* In-Ga-Zn oxide (amorphous, 4:2:3 metal atomic ratio), O atom (of those within 4 Å) whose 1s level changes most at an O vacancy (charge 0): r2SCAN with half a core hole (remark: such values missed their lab check; a learned potential made the glass; some sites may ionize in a larger cell; some sites include a lasting rearrangement of the glass) O K-edge XAS center-of-mass shift vs. the same atom with no defect (avg. of 15 sites) -0.12 eV, shift in the centre of gravity of the O K-edge absorption with respect to the same atom in the absence of the defect, minimum across 15 sites -0.40 eV, O K-edge absorption centroid shift relative to the same atom without the defect, maximum over 15 sites 0.37 eV, site-to-site variation in the centroid shift of the oxygen K-edge absorption spectrum (1σ, 15 sites) 0.22 eV
* a-In2O3, hydroxyl's O at interstitial H (charge +1): r2SCAN with a full core hole (remark: such values missed their lab check; a learned potential made the glass; some sites aren't minima in HSE06; some sites include a lasting rearrangement of the glass) O K-edge XAS center-of-mass shift vs. the same atom with no defect (avg. of 16 sites) 1.08 eV, shift in the centre of gravity of the O K-edge absorption with respect to the same atom in the absence of the defect, minimum across 16 sites 0.60 eV, O K-edge absorption centroid shift relative to the same atom without the defect, maximum over 16 sites 1.81 eV, site-to-site variation in the centroid shift of the oxygen K-edge absorption spectrum (1σ, 16 sites) 0.32 eV, shift of the centroid of the O K-edge absorption (relative to the same atom without the defect, mean over the 4 sites where it's bonded to 2 In) 1.16 eV, shift of the centroid of the O K-edge absorption (relative to the same atom without the defect, mean over the 11 sites where it's bonded to 3 In) 1.05 eV
* a-Ga2O3, hydroxyl's O at interstitial H (charge +1): LAK with a full core hole on r2SCAN geometries (remark: such values missed their lab check; a learned potential made the glass; some sites include a lasting rearrangement of the glass) O K-edge XAS center-of-mass shift vs. the same atom with no defect (avg. of 16 sites) 0.86 eV, shift in the centre of gravity of the O K-edge absorption with respect to the same atom in the absence of the defect, minimum across 16 sites 0.26 eV, O K-edge absorption centroid shift relative to the same atom without the defect, maximum over 16 sites 1.32 eV, site-to-site variation in the centroid shift of the oxygen K-edge absorption spectrum (1σ, 16 sites) 0.30 eV
* amorphous InGaZnO4 generated with a cooling rate of 3 K/ps, O atom (of those within 4 Å) whose 1s level changes most at an O vacancy (charge 0): LAK with a full core hole on r2SCAN geometries (remark: such values missed their lab check; a learned potential made the glass; some sites include a lasting rearrangement of the glass) O K-edge XAS center-of-mass shift vs. the same atom with no defect (avg. of 16 sites) -0.07 eV, shift in the centre of gravity of the O K-edge absorption with respect to the same atom in the absence of the defect, minimum across 16 sites -0.41 eV, O K-edge absorption centroid shift relative to the same atom without the defect, maximum over 16 sites 0.37 eV, site-to-site variation in the centroid shift of the oxygen K-edge absorption spectrum (1σ, 16 sites) 0.25 eV, O K-edge absorption centroid shift relative to the same atom without the defect, averaged over the 3 sites coordinated by 2 Ga and 2 Zn -0.27 eV, shift of the centroid of the O K-edge absorption (relative to the same atom without the defect, mean over the 5 sites where it's bonded to 1 In, 1 Ga and 1 Zn) -0.07 eV
* amorphous In-Ga-Zn oxide (In:Ga:Zn = 5:1:6), hydroxyl's O at interstitial H (charge +1): r2SCAN with a full core hole (remark: such values missed their lab check; a learned potential made the glass; some sites include a lasting rearrangement of the glass) O K-edge XAS center-of-mass shift vs. the same atom with no defect (avg. of 16 sites) 0.93 eV, shift in the centre of gravity of the O K-edge absorption with respect to the same atom in the absence of the defect, minimum across 16 sites 0.62 eV, O K-edge absorption centroid shift relative to the same atom without the defect, maximum over 16 sites 1.57 eV, site-to-site variation in the centroid shift of the oxygen K-edge absorption spectrum (1σ, 16 sites) 0.26 eV, O K-edge absorption centroid shift relative to the same atom without the defect, averaged over the 8 sites coordinated by 2 In and 1 Zn 0.92 eV, O K-edge absorption centroid shift relative to the same atom without the defect, averaged over the 5 sites coordinated by 1 In and 2 Zn 0.94 eV
* In-Ga-Zn oxide (amorphous, 2:1:2 metal atomic ratio), O atom (of those within 4 Å) whose 1s level changes most at an O vacancy (charge +2): LAK with a full core hole on r2SCAN geometries (remark: such values missed their lab check; a learned potential made the glass; some sites include a lasting rearrangement of the glass) O K-edge XAS center-of-mass shift vs. the same atom with no defect (avg. of 16 sites) -0.07 eV, shift in the centre of gravity of the O K-edge absorption with respect to the same atom in the absence of the defect, minimum across 16 sites -0.67 eV, O K-edge absorption centroid shift relative to the same atom without the defect, maximum over 16 sites 0.27 eV, site-to-site variation in the centroid shift of the oxygen K-edge absorption spectrum (1σ, 16 sites) 0.24 eV
* amorphous In-Ga-Zn oxide (In:Ga:Zn = 1:1:2), O atom (of those within 4 Å) whose 1s level changes most at an O vacancy (charge 0): r2SCAN with half a core hole (remark: such values missed their lab check; a learned potential made the glass; some sites may ionize in a larger cell; some sites aren't minima in HSE06; some sites include a lasting rearrangement of the glass) O K-edge XAS center-of-mass shift vs. the same atom with no defect (avg. of 16 sites) -0.07 eV, shift in the centre of gravity of the O K-edge absorption with respect to the same atom in the absence of the defect, minimum across 16 sites -0.40 eV, O K-edge absorption centroid shift relative to the same atom without the defect, maximum over 16 sites 0.66 eV, site-to-site variation in the centroid shift of the oxygen K-edge absorption spectrum (1σ, 16 sites) 0.24 eV
* In-Ga-Zn oxide (amorphous, 1:1:4 metal atomic ratio), O atom (of those within 4 Å) whose 1s level changes most at an O vacancy (charge 0): r2SCAN with half a core hole (remark: such values missed their lab check; a learned potential made the glass; some sites may ionize in a larger cell; some sites include a lasting rearrangement of the glass) O K-edge XAS center-of-mass shift vs. the same atom with no defect (avg. of 16 sites) -0.19 eV, shift in the centre of gravity of the O K-edge absorption with respect to the same atom in the absence of the defect, minimum across 16 sites -0.64 eV, O K-edge absorption centroid shift relative to the same atom without the defect, maximum over 16 sites 0.07 eV, site-to-site variation in the centroid shift of the oxygen K-edge absorption spectrum (1σ, 16 sites) 0.18 eV, O K-edge absorption centroid shift relative to the same atom without the defect, averaged over the 4 sites coordinated by 1 Ga and 3 Zn -0.11 eV, shift of the centroid of the O K-edge absorption (relative to the same atom without the defect, mean over the 4 sites where it's bonded to 4 Zn) -0.21 eV